TiTa3C4 in Cmmm by r²SCAN -> ΔHf -0.80 eV/atom
InAl3As4 in P-43m by r2SCAN+rVV10 -> ΔHf -0.53 eV/atom
matlockite-type BrFPb by r2SCAN+rVV10 -> ΔHf -1.88 eV/atom
Ti2VO5 in Cmcm by HSE -> ΔHf -3.04 eV/atom